Within r2SCAN+rVV10 with HSE06 band edges, a tungsten atom occupying a niobium lattice site in sulvanite-type Cu₃NbTe₄ (remark: further charges may be stable) is found to have a zero-phonon transition energy for hole capture by the q = 0 defect of 1.08 eV, a d_FC (hole capture, initial charge state 0) of 0.02 eV, an emission peak energy for radiative hole capture in charge state 0 of 1.06 eV and a free-to-bound emission linewidth at 300 K (hole capture in charge state 0) of 0.08 eV.